DFT results

| formula | space group | system | method | result |
|---|---|---|---|---|
| MgAuScSiS4 | P1 | - | r2SCAN+rVV10 | volume 20 Å³/atom |
| Cu₃FeO₃ | #38 | - | r2SCAN+U | volume 11 Å³/atom |
| AlMo3N5 | Pca21 | - | r2SCAN meta-GGA | net spin moment 0.0 Bohr magnetons per atom |
| magnesium hafnate | #161 | - | r2SCAN meta-GGA | computed band gap E_g 5.9 eV |
| WRe₄OsC₄ | #187 | - | r2SCAN meta-GGA | volume 11 Å³/atom |
| V2FeIr | P-3c1 | - | r2SCAN meta-GGA | mass density 10.99 g cm⁻³; formation energy ΔE_cp relative to the most competing phases 79 meV/atom; E_coh 5.64 eV per atom; Fermi-level density of states 0.74 per eV per atom |
| Cs₂Ba₂Te₃ | #139 | - | r2SCAN meta-GGA | net spin moment 0.0 Bohr magnetons per atom |
| Fe₂GeO₅ | #2 | (011) slab | r2SCAN meta-GGA | surface formation energy 1.0 J/m2 |
| FeAgAl₂ | #225 | - | r2SCAN meta-GGA | mass density 6.38 g cm⁻³; formation energy ΔE_cp relative to the most competing phases 135 meV/atom; E_coh 3.74 eV per atom; Fermi-level density of states 0.29 per eV per atom |
| Cd₇GeTe₈ | #156 | - | HSE06+D3 | volume 34 Å³/atom |
| TiMo₄Ga₂ | #2 | - | r2SCAN meta-GGA | volume 15 Å³/atom |
| W₂Te₃ | #11 | - | r2SCAN+rVV10 | volume 25 Å³/atom |
| BaVO₃ | #194 | - | r2SCAN meta-GGA | highest magnetic moment on any atom 0.93 μ_B; J_s 0.09 T; spin polarization ratio at the Fermi energy (absolute value) 100 %; energy advantage of parallel spin alignment over the best alternative arrangement 22 meV per magnetic atom |
| MnCoRhSi | #216 | (111) slab | r2SCAN meta-GGA | surface formation energy 2.4 J/m2 |
| Ag₂BeSnSe₄ | #82 | (102) slab | r2SCAN+rVV10 | surface formation energy 0.6 J/m2 |
| TiGe₃ | #15 | - | r2SCAN meta-GGA | enthalpy of formation -0.2 eV per atom |
| TiTc₃O₁₂ | #160 | - | r2SCAN meta-GGA | enthalpy of formation -1.7 eV per atom |
| Nb3Ge5 | P-421m | - | r2SCAN meta-GGA | volume 17 Å³/atom |
| AcAs | #225 | - | r2SCAN+rVV10 | net spin moment 0.0 Bohr magnetons per atom |
| trirutile-type nickel tantalate | - | - | r2SCAN+U | mass density 8.41 g cm⁻³; formation energy ΔE_cp relative to the most competing phases -35 meV/atom |
| MoSiO₅ | #85 | (001) slab | r2SCAN meta-GGA | surface formation energy 0.2 J/m2 |
| FeRu₂ | #63 | - | r2SCAN meta-GGA | mass density 11.00 g cm⁻³; formation energy ΔE_cp relative to the most competing phases 51 meV/atom; E_coh 5.70 eV per atom; Fermi-level density of states 0.74 per eV per atom |
| Co₄PtZn₄ | #139 | - | r2SCAN meta-GGA | highest magnetic moment on any atom 1.92 μ_B; J_s 0.00 T; spin polarization ratio at the Fermi energy (absolute value) 0.00 %; energy advantage of parallel spin alignment over the best alternative arrangement -16.1 meV per magnetic atom |
| Ta₄As₃ | #220 | - | r2SCAN meta-GGA | modulus of rigidity (G) 66 GPa; E-modulus 177 GPa |